DFT-r2SCAN run on IrLaSbH2 (P63/mmc, No. 194) finished: mean atomic volume = 15.7 Å³/atom
DFT-r2SCAN run on Ni3Fe2Y (Cmmm, No. 65) finished: mean atomic volume = 14.0 Å³/atom
DFT-r2SCAN run on Fe4B (P21/c, No. 14) finished: mean atomic volume = 10.4 Å³/atom
diffusion Monte Carlo on cohesion (with LDA's fixed nodes, against r²SCAN) run on anti-Ruddlesden–Popper Ca4As2O (I4/mmm) finished: DMC correction to E_coh = -0.19 eV atom⁻¹
DFT-r2SCAN run on RuO2F2 (Fdd2, No. 43) finished: net magnetization = 0.00 μB/atom
DFT-r2SCAN run on Co4Ti2GeAs (P4/mmm, No. 123) finished: calculated band gap = 0.00 eV
DFT-PBE run on Al3Ta2C4 (P63/mmc, No. 194) finished: mass density = 8.02 g/cm3, energy above the convex hull of competing phases = 66 meV atom⁻¹, cohesive energy per atom = 6.69 eV atom⁻¹, electronic DOS g(EF) = 0.14 per eV per atom
r²SCAN with spin-orbit coupling run on Hg3Te2Br2 (C2) finished: r2SCAN Rashba coefficient αR at the CBM = 0.37 eV Å, fraction of the CBM spin texture along a single axis (r2SCAN) = 78 %, overall weight of one spin axis in the CB-edge spin texture with the r2SCAN meta-GGA = 71 %, valley splitting Δv of the valence band edge at the r²SCAN level = 0.000 meV
r²SCAN+U run on MnO3 (manganese(VI) oxide) (Pm-3m, No. 221), spin polarisation off finished: ΔEf = -0.44 eV atom⁻¹
DFT-r2SCAN run on LiTa2O8As (P1, No. 1) finished: ΔEf = -2.48 eV atom⁻¹
DFT-r2SCAN run on RuO2 (Pa-3) finished: ΔEf = -1.12 eV atom⁻¹; vs measured: RuO2 (tetragonal, P42/mnm): formation enthalpy = -305 kJ/mol (298 K)
DFT-r2SCAN run on Cs2PdHg (Fm-3m) finished: mean atomic volume = 39.6 Å³/atom
DFT-PBE run on hexagonal close-packed zirconium finished: ΔEf = 0.00 eV atom⁻¹
DFT-HSE06 run on SrCa2WO6 (Pc) finished: calculated smallest direct gap = 4.84 eV, calculated fundamental gap including spin–orbit effects = 4.67 eV
r²SCAN linear response, Monte Carlo run on FeTlO2 (I-42d, No. 122) finished: Néel temperature from linear-response theory = 1007 K
r²SCAN+U run on SrCo4O8 (C2/m) finished: ΔEf = -1.45 eV atom⁻¹